Q: What does HSE06 give for an Al atom (bonded to 4 O at 1.71 to 1.86 Å; 4.5 Å from the defect's centre; 3.2 Å into the amorphous Al2O3 from the interface) at a Si dangling bond (backed by two Si and one O) (charge 0; spin moment 1 μB; 0.6 Å into the Si from the interface) in a stack of Al2O3 on Si(001) (remark: one small model of the interface)?
A: The ground-state intrinsic atomic orbital (IAO) charge on the aluminum atom is 1.36 e.

Q: What does HSE06 give for an Al atom (bonded to 4 O at 1.70 to 1.84 Å; 3.0 Å from the defect's centre; 1.9 Å into the amorphous Al2O3 from the interface) at an O vacancy with added S (charge +2; 0.7 Å into the amorphous InGaZnO4 from the interface) in a stack of non-crystalline Al2O3 layer over a non-crystalline InGaZnO4 underlayer (remark: one small model of the interface; includes a wider rearrangement of the stack; atoms move off their sites)?
A: The ground-state intrinsic atomic orbital (IAO) charge on the aluminum atom is 1.34 e.

Task: estimate the HSE06 result for an Al atom (bonded to 5 O at 1.83 to 1.95 Å and 1 F at 2.10 Å; bonded to the added F; 2.3 Å into the amorphous Al2O3 from the interface) at a Ga dangling bond (backed by two As and one O) with added F (charge 0; at the interface) in a stack of Al2O3 on the cation-terminated (001) face of In0.5Ga0.5As (remark: one small model of the interface; the alloy is an ordered stand-in).
Answer: ground-state intrinsic atomic orbital (IAO) charge on the aluminum atom 1.31 e

Q: What does HSE06 give for an Al atom (bonded to 5 O at 1.77 to 2.07 Å; 3.6 Å from the defect's centre; 4.4 Å into the amorphous Al2O3 from the interface) at an O vacancy (charge 0; 3.5 Å into the amorphous Al2O3 from the interface) in a stack of Al2O3-on-germanium system with (001) substrate orientation (remark: one small model of the interface)?
A: The ground-state intrinsic atomic orbital (IAO) charge on the aluminum atom is 1.33 e.